{"formula": "tetragonal LaRhCuSn2", "sg": "P4/nmm", "xc": "r2SCAN meta-GGA", "principal component of the electric field gradient at the lanthanum site [×10²¹ V/m²]": 7.22, "quadrupole asymmetry parameter for lanthanum": 0.00, "magnitude of e²qQ/h at the La site [MHz]": 36.0, "highest pure quadrupole resonance frequency of lanthanum [MHz]": 7.71, "principal component of the electric field gradient at the rhodium site [×10²¹ V/m²]": -0.92, "quadrupole asymmetry parameter for rhodium": 0.00}
{"formula": "SrSbS3", "sg": "C2/m", "xc": "r²SCAN+rVV10", "me* [m0]": 0.16}
{"formula": "orthorhombic BaPt2Si2", "sg": "Fddd", "xc": "r2SCAN meta-GGA", "ΔHf [eV atom⁻¹]": -0.95}
{"formula": "K3Sm3HfS8", "sg": "R-3m", "xc": "HSE06 hybrid DFT", "remark": "4f levels left out", "calculated Eg^dir [eV]": 2.79, "bandgap calculated with spin–orbit coupling (SOC) [eV]": 2.73, "calculated minimum vertical band gap in the presence of SOC [eV]": 2.73}
{"formula": "monoclinic Sr3MoO6", "sg": "C2/m", "xc": "r2SCAN meta-GGA", "linear pressure coefficient of Eg [meV/GPa]": 10.7, "calculated bandgap volume deformation potential αV [eV]": -1.19, "calculated direct band gap deformation potential ∂Eg,dir/∂ln V [eV]": -2.35, "bulk modulus −V(∂P/∂V) [GPa]": 111}
{"formula": "monoclinic Cu2Au7Ga2", "sg": "C2/m", "xc": "r2SCAN meta-GGA", "reflectivity for light of wavelength 450 nm [%]": 57, "reflectivity for light of wavelength 550 nm [%]": 67, "reflectivity for light of wavelength 633 nm [%]": 77, "reflectivity for light of wavelength 650 nm [%]": 78}
{"formula": "monoclinic NaMgBO3", "sg": "C2/c", "xc": "r2SCAN meta-GGA", "hole effective mass at 12° from the a axis [m0]": 1.1, "b-axis hole effective mass [m0]": 1.3, "effective hole mass along a direction tilted 12° from the normal to the a–b plane [m0]": 18}
{"formula": "triclinic Sr2Fe2(PO4)3F2", "sg": "P-1", "xc": "r²SCAN+U", "me* [m0]": 5.30}